Task: estimate the r2SCAN+U result for Ni2MnTeO6 [R3].
Answer: density 6.06 g/cm³ and energy above competing phases 13 meV/atom

Task: estimate the r2SCAN result for ThNi2Al [R-3m].
Answer: density 8.94 g/cm³, energy above competing phases -8 meV/atom, cohesive energy 5.28 eV/atom and states at Fermi level 0.71 per eV per atom

Q: What does r2SCAN+D4 give for Mo4As2Se11 [P3]?
A: The density is 5.45 g/cm³ and the energy above competing phases is 30 meV/atom.

Q: What does r2SCAN give for Cs4BSe2I3 [P4/mmm]?
A: The density is 3.94 g/cm³, the energy above competing phases is 45 meV/atom and the cohesive energy is 3.12 eV/atom.

Q: What does r2SCAN give for SrSb [R-3m]?
A: The density is 4.66 g/cm³, the energy above competing phases is 78 meV/atom, the cohesive energy is 3.26 eV/atom and the states at Fermi level is 0.73 per eV per atom.

Task: estimate the r2SCAN result for Tl2CuF4 [C2/m].
Answer: density 7.73 g/cm³, energy above competing phases 4 meV/atom and cohesive energy 3.55 eV/atom

Task: estimate the r2SCAN result for CaCoSi [P4/nmm].
Answer: density 3.68 g/cm³, energy above competing phases 10 meV/atom, cohesive energy 4.30 eV/atom and states at Fermi level 0.46 per eV per atom

Task: estimate the r2SCAN result for Ti2NbBi [P4/mmm].
Answer: density 8.72 g/cm³, cohesive energy 4.69 eV/atom and states at Fermi level 0.74 per eV per atom

Task: estimate the r2SCAN result for La6MgIn [Fm-3m].
Answer: density 6.07 g/cm³, energy above competing phases 22 meV/atom, cohesive energy 3.67 eV/atom and states at Fermi level 1.23 per eV per atom

Task: estimate the r2SCAN+U result for SrAcMnFeO6 [P63/mmc].
Answer: density 7.16 g/cm³ and energy above competing phases 14 meV/atom

Q: What does r2SCAN give for AgReF6 [R-3]?
A: The density is 5.48 g/cm³, the energy above competing phases is -19 meV/atom and the cohesive energy is 4.04 eV/atom.

Task: estimate the r2SCAN result for Cs2RbIrO6 [Fm-3m].
Answer: density 5.51 g/cm³ and cohesive energy 3.75 eV/atom

Q: What does r2SCAN+U give for Sr2FeO3Br [P4/nmm]?
A: The density is 4.95 g/cm³ and the energy above competing phases is -22 meV/atom.

Task: estimate the PBEsol result for Ti2Rh6B [Fm-3m].
Answer: density 10.15 g/cm³ and states at Fermi level 0.56 per eV per atom

Task: estimate the r2SCAN+rVV10 result for NiMnO3 [Cmcm].
Answer: density 5.50 g/cm³, energy above competing phases 255 meV/atom, cohesive energy 4.93 eV/atom and states at Fermi level 0.25 per eV per atom

Task: estimate the r2SCAN result for TiW2O6 [P42/mnm].
Answer: density 8.69 g/cm³, energy above competing phases 61 meV/atom, cohesive energy 6.63 eV/atom and states at Fermi level 0.32 per eV per atom